Calculated properties

formula; symmetry; system; functional; remark; result
the gas-phase ion-pair formation e⁻ + CF3OCH3 → CF3OCH2⁺ + H⁻ + e⁻; -; parent molecule: methyl trifluoromethyl ether; ωB97M-V//ωB97X-D3(BJ); not checked against measurements; thermochemical threshold energy at 0 K 11.54 eV
O-transfer step from adsorbed MoO2I2 to the Mo(111) surface, MoO2I2* → MoOI2* + O*; -; -; RPBE//rev-vdW-DF2; "this method puts whole depositions too far uphill; a bond is so stretched that an adsorbate may be little more than its pieces"; reaction energy (each species adsorbed separately) 0.33 eV
conversion of adsorbed TaCl5 and adsorbed AlCl3 into adsorbed AlCl4 and adsorbed TaCl4 on Al-terminated Al3Ta(110); -; -; rev-vdW-DF2; "close to its periodic image, so may depend on the cell's size; the barrier may be too low, as DFT didn't follow the whole path"; "Ta-Cl distance in the transition state (breaking bond) 3.30 Å; Cl-Al distance in the transition state (forming bond) 2.89 Å; magnitude of the transition state's imaginary frequency (rigid slab) 78 cm-1; net Bader charge on the adsorbate in the transition state -3.70 e; zero-point correction to the forward barrier -0.01 eV"
BP; F-43m; antiphase boundary on (112), mean of two inequivalent boundaries, repeated every 30 Å; HSE06 on r2SCAN geometries; not checked against measurements; "calculated band gap narrowing 0.581 eV; valence band edge relative to the perfect crystal's 0.214 eV; conduction band edge relative to the perfect crystal's -0.367 eV; calculated band gap without the fault 1.959 eV"
adsorbed Au cluster of size n = 2 on Ru(0001); -; lowest flat-lying form; r2SCAN+rVV10; the program warned about an electronic state; "shortest Au-Au distance within the cluster 2.81 Å; shortest distance to a surface Ru atom 2.68 Å; net Bader charge on the cluster -0.50 e; net Hirshfeld spin moment on the cluster 0.0 μB; adhesion energy against the free cluster frozen in this shape (positive if bound) 5.58 eV"
a free-standing (101) film of 8 cation layers cut from polar orthorhombic (Pca21) HfO2; -; polar axis c, at -3% biaxial strain, bare, faces named by its polarization as cut; r2SCAN+rVV10; "not checked against measurements; the film left that phase as it relaxed, and what it became depends on the search"; "excess energy per surface area (mean of both faces, relative to the equally strained crystal) 2.186 J/m²; energy relative to the bulk monoclinic (P21/c) phase without strain 712.6 meV per cation; vacuum level at the polarization's positive face minus that at its negative face 0.00 eV"
amorphous-phase InGaZnO4; -; "In atom (bonded to 5 O; 3.45 Å from the defect) at an O vacancy (charge 0; the missing O was bonded to 1 In, 1 Ga and 1 Zn; nearest metals In at 1.6 Å, Ga at 1.6 Å, Zn at 2.7 Å, Zn at 3.1 Å and Ga at 3.4 Å)"; r2SCAN meta-GGA; "such values missed their lab check, which had only other elements; a learned potential made the glass"; "quadrupole coupling C_Q of ¹¹⁵In 117 MHz; field-gradient asymmetry η 0.79"
1T-HfS2; P-3m1; interstitial As; DD-RSH-CAM; "a lower state may be missing; the guest may have taken a host atom's site; not converged with the cell's size; this method missed its lab check"; "transition level above valence band (+3/+1) 1.63 eV; transition level below conduction band (+3/+1) 0.41 eV"